tetragonal Bi2 Nd1 Ni2 (space group P4/nmm)
functional: r2SCAN
mean Bader charge (Nd): 1.54 e
mean Bader charge (Ni): -0.41 e
mean Bader charge (Bi): -0.36 e

hexagonal Am3 Cu1 Ge1 S7 (space group P63)
functional: r2SCAN
mean Bader charge (Cu): 0.44 e
mean Bader charge (Am): 1.76 e
mean Bader charge (Ge): 1.43 e
mean Bader charge (S): -1.02 e

triclinic Br5 I2 Rb2 (space group P1)
functional: r2SCAN+rVV10
mean Bader charge (Rb): 0.87 e
mean Bader charge (I): 0.30 e
mean Bader charge (Br): -0.46 e

monoclinic S4 Y3 (space group C2/m)
functional: r2SCAN
mean Bader charge (Y): 1.93 e
mean Bader charge (S): -1.45 e

monoclinic Cl8 Ga2 Sr1 (space group P2/c)
functional: r2SCAN+rVV10
mean Bader charge (Sr): 1.65 e
mean Bader charge (Ga): 1.66 e
mean Bader charge (Cl): -0.62 e

tetragonal Tc1 Ti3 Zn2 (space group P4/mmm)
functional: r2SCAN
mean Bader charge (Ti): 1.21 e
mean Bader charge (Tc): -1.54 e
mean Bader charge (Zn): -1.04 e

monoclinic Bi2 In1 (space group P21/m)
functional: r2SCAN+rVV10
mean Bader charge (In): 0.28 e
mean Bader charge (Bi): -0.14 e

monoclinic Fe4 Ni1 Pd2 Pt2 (space group C2/m)
functional: r2SCAN
mean Bader charge (Fe): 0.61 e
mean Bader charge (Ni): 0.03 e
mean Bader charge (Pd): -0.39 e
mean Bader charge (Pt): -0.83 e

cubic Cr4 Mg1 S8 (space group F-43m)
functional: r2SCAN
mean Bader charge (Mg): 1.67 e
mean Bader charge (Cr): 1.41 e
mean Bader charge (S): -0.91 e

monoclinic Cr1 F6 In1 (space group C2/m)
functional: r2SCAN+U+rVV10
mean Bader charge (In): 2.23 e
mean Bader charge (Cr): 2.08 e
mean Bader charge (F): -0.72 e

monoclinic PTO (PbTiO3) (space group P21/c)
functional: r2SCAN
mean Bader charge (Pb): 1.40 e
mean Bader charge (Ti): 2.29 e
mean Bader charge (O): -1.23 e

ZnAl2 (space group Pnma)
functional: r2SCAN
mean Bader charge (Zn): -0.53 e
mean Bader charge (Al): 0.26 e